* NiAs-type NiPo: DFT (r2SCAN) L* value 84, CIELAB a* -1, colour coordinate b* 20, metric chroma C*ab 20
* MnFe2Ni (I4/mmm): DFT (r2SCAN) L* value 81, CIELAB a* 2, colour coordinate b* -3, metric chroma C*ab 4
* Al2Cu3PdTi2 (P-4m2): DFT (r2SCAN) L* value 70, CIELAB a* 1, colour coordinate b* 3, metric chroma C*ab 3
* CInNi2Ru (P4/mmm): DFT (r2SCAN) L* value 73, CIELAB a* 0.00, colour coordinate b* 7, metric chroma C*ab 7